GGA-PBE predicts that Al2GaSb3 (P3m1, No. 156) has a length of lattice vector a of 4.406 Å and a unit-cell parameter c of 10.77 Å.
GGA-PBEsol predicts that a 2D sheet of GeSc2Te4 has a length of lattice vector a of 4.109 Å and a separation of the outermost nuclei along the surface normal of 10.28 Å.
r²SCAN gives boron at the zinc position (site 3 of 3) in Zn4GeSi3N8 (P-4) (1-in-8 replacement) a length of lattice vector a of 4.422 Å, a unit-cell parameter c of 8.329 Å, a mean distance between the dopant and its 4 nearest neighbours of 1.648 Å and a ΔV/V (per-atom volumes) of -3.166 %.
PBE+D3(BJ) predicts that an antimony substitutional on sulfur (Sb_{S}) (site 1 of 3) in PdTa2S6 (C2/m, No. 12) (1 in every 18 substituted) has a length of lattice vector a of 11.89 Å, a b-axis lattice constant of 3.236 Å, a unit-cell parameter c of 9.761 Å, a mean distance between the dopant and its 3 nearest neighbours of 2.942 Å and a ΔV/V (per-atom volumes) of 1.247 %.
GGA-PBE gives N substituting for O (3-fold site) in M'-YTaO4 (P2/c) (12.5% N) a length of lattice vector a of 5.167 Å, a b-axis lattice constant of 5.558 Å, a unit-cell parameter c of 5.352 Å, an average distance from the dopant site to its nearest neighbor of 1.953 Å and a ΔV/V (per-atom volumes) of 1.359 %.
GGA-PBE gives NiPd (R-3m) a length of lattice vector a of 2.697 Å, a unit-cell parameter c of 12.71 Å, a D_calc of 10.27 g/cm³, a mean nearest-neighbor separation of 2.629 Å and a shortest interatomic distance d_min of 2.629 Å.
GGA-PBE gives C substituting for N (next to 5 Hf and 1 Zr) in Hf3ZrN4 (I4/mmm) (12.5% C) a length of lattice vector a of 4.564 Å, a unit-cell parameter c of 9.137 Å, a mean distance between the dopant and its 6 nearest neighbours of 2.259 Å and a ΔV/V (per-atom volumes) of 1.014 %.
r²SCAN gives an indium substitutional on silicon (In_{Si}) (next to 4 Ge) in Si4CGe3 (R3m, No. 160) (25% In doping) a length of lattice vector a of 3.749 Å, a unit-cell parameter c of 39.42 Å, a mean distance between the dopant and its 4 nearest neighbours of 2.633 Å and a ΔV/V (per-atom volumes) of 6.821 %.